Computed values

Crystal, Case, Functional, Remark, Initial-state O 1s core-level binding energy shift relative to the O average in the defect-free film [eV], "Initial-state contribution to the O 1s binding energy shift, referenced to the same atom with no defect present [eV]"
amorphous-phase InGaZnO4, "O atom (bonded to 2 In and 1 Ga; 2.73 Å from the defect) at an O vacancy holding one H (charge -1; as H on metal; the missing O was bonded to 1 In, 2 Ga and 1 Zn; nearest metals Ga at 1.8 Å, Ga at 2.1 Å, In at 2.3 Å, Zn at 2.4 Å and In at 3.7 Å)", r2SCAN, "not checked against measurements; a learned potential made the glass; metals trap two of the electrons, and in HSE06 such forms are almost never as stable as charge +1; without the cell's charged background, about 0.2 eV higher per unit of positive charge; with the core hole its sign may differ", -0.50, -0.35